a-HfAl2O5, reaction Hf-O + HF → Hf-F + H-O of one molecule with one Hf-O bond, at one 2.07 Å bond picked for a low product, with the attacked Hf bonded to 7 O, and the leaving O to 2 Al and 1 Hf at angles of 103° and 104° to the bond by r2SCAN on r2SCAN+rVV10 geometries (remark: the same calculation in r2SCAN+rVV10 missed its lab check on reaction energies; a learned potential made the glass; other bonds change too; the search is unsure in glasses with a metal; the molecule splits at another bond first; the attacked bond doesn't fully break) -> overall reaction energy from the free gas molecule and guest-free glass to the product (negative if downhill) -1.25 eV
bare amorphous InGaZnO4, C atom (bonded to H, 2 C and Zr; one of 5 alike) of intact adsorbed ZrCp(NMe2)3, coverage 0.86 per nm² by HSE06 ΔSCF on r2SCAN+rVV10 geometries (remark: its lab check passed, but had no case like this; one small patch, and a learned potential made the glass; at best metastable, as a reacted form is lower) -> BE(C 1s) relative to E_vac of the surface prior to adsorption (single-line experimental calibration) 290.90 eV
silicon dangling bond back-bonded to three silicon atoms near the interface of Si2N2O with Si(001), 1.0 Å into the Si from interface 2, total charge 0, reaction: Si• + H2 → Si-H + H by RPBE (remark: one path at one site in one model; the released atom ends up bonded, not free; an end point may not be fully relaxed; the path dips below its end; the same calculation in HSE06 missed its lab check) -> EFS − E(DB⁰) − E(H2, gas) 0.83 eV
amorphous Si3N4 film surface with NH2 and NH site densities of 4.3 and 4.3 nm⁻², respectively, reaction N-[C4H8O]* + Hf(NEtMe)4 → N-Hf(NEtMe)3* + [C4H8O]NEtMe* (Hf(NEtMe)4 = tetrakis(ethylmethylamido)hafnium) at a full inhibitor layer of butanal (bound by butanal → C4H8O*; 0.9 per nm²), 1.16 nm² cell by optB88-vdW//r2SCAN+rVV10 (remark: not checked against measurements; an unconfirmed saddle; crowded by its periodic images; its edge-sharing tetrahedra may be unusually reactive; one patch of a glass that a learned potential made; the slab has a lower form) -> reaction barrier from the adsorbed state 2.57 eV
perovskite cell of 4 SrTiO3 units with 1 of its strontium atoms replaced by barium, (001) film at -1% biaxial strain, space group P4mm, pseudocubic axes a ≤ b by PBEsol on r2SCAN+rVV10 geometries (remark: not checked against measurements; for one orientation of the dopants) -> average BEC of Ba along a 2.75 e, average Born dynamical charge of Ba along b 2.75 e, average Born effective charge of Ba along the c axis 2.78 e, average BEC of Sr along a 2.56 e, average Born dynamical charge of Sr along b 2.56 e, average Born effective charge of Sr along the c axis 2.60 e
amorphous Al2O3 with 7.2 OH per nm², reaction PH2(tBu) → C4H10P* + H* (by P-H scission, with the H going to the surface's O; PH2(tBu) = (tert-butyl)phosphine), 1.11 nm² cell by r2SCAN+rVV10 (remark: one patch of a glass that a learned potential made; the slab has a lower form) -> transition-state Bader charge of the reacting Al atom 2.56 e, transition-state Bader charge of the reacting O atom -1.57 e, transition-state Bader charge of the reacting P atom 0.38 e, transition-state Bader charge of the reacting H atom 0.44 e
H-transfer step from adsorbed CH3CH2C to the Ni(111) surface, CH3CH2C* → CH3CHC* + H* by rev-vdW-DF2 (remark: this method missed its lab check) -> activation barrier relative to the adsorbed reactant 0.81 eV
the reaction CCHCHCHC* + O* → CCHCCHC* + OH* on Co(0001) by rev-vdW-DF2 -> C–H distance in the transition state, breaking bond 1.46 Å, H-O bond length in the transition state (forming bond) 1.28 Å, modulus of the imaginary harmonic frequency of the transition structure on a rigid slab 1530 cm⁻¹, net atomic Bader charges summed over the adsorbate in the transition state -2.01 e, ZPE(TS) − ZPE(reactant state) -0.19 eV
adsorbed WCl5 on alpha-quartz SiO2(0001), 9.7 geminal SiOH/nm², coverage 0.70 per nm², intact by r2SCAN+rVV10 (remark: this method missed its lab check) -> adsorption energy, defined as E(adsorbate/surface) − E(surface) − E(free adsorbate) -0.99 eV
AlN(10-10), with one NH2 on each top Al and one H on each top N, after replacing 1.1 NH2 per nm² by Cl, reaction NH2(surface) + 1/2 Cl2(g) → Cl(surface) + 1/2 N2(g) + H2(g), 0.93 nm² cell by HSE06//r2SCAN+rVV10 (remark: not checked against measurements) -> coverage-averaged reaction energy, 0 → this coverage -0.91 eV
gas-phase EI fragmentation CF3CH2I + e⁻ → [CF3CHI]⁺ + H + 2e⁻, parent molecule: 1,1,1-trifluoro-2-iodoethane by ωB97M-V//ωB97X-D3(BJ) -> thermochemical threshold Eth(0 K) 13.15 eV
Ga + Ag system (two neutral atoms in free space), lowest electronic state found by scalar-relativistic r2SCAN -> energy spacing of the two most stable electronic configurations identified at an interatomic distance of 1.3 Å 0.26 eV, energy spacing of the two most stable electronic configurations identified at an interatomic distance of 1.4 Å 0.02 eV, energy spacing of the two most stable electronic configurations identified at an interatomic distance of 1.5 Å 0.25 eV, energy spacing of the two most stable electronic configurations identified at an interatomic distance of 1.6 Å 0.44 eV, energy spacing of the two most stable electronic configurations identified at an interatomic distance of 1.8 Å 0.73 eV, energy spacing of the two most stable electronic configurations identified at an interatomic distance of 2 Å 0.93 eV